{"formula": "La3Mg2Sb3O14", "sg": "R-3m", "case": "electrons", "xc": "r2SCAN + spin-orbit coupling", "thermopower at 900 K for a doping level of 1e+18 cm⁻³ [μV K⁻¹]": -530, "thermopower at 900 K for a doping level of 1e+19 cm⁻³ [μV K⁻¹]": -334, "thermopower at 900 K for a doping level of 1e+20 cm⁻³ [μV K⁻¹]": -153}
{"formula": "RbFe2S3", "sg": "Cmcm", "xc": "r2SCAN", "nearest-neighbour Fe–S distance [angstrom]": 2.21, "nearest-neighbour Rb–S distance [angstrom]": 3.52}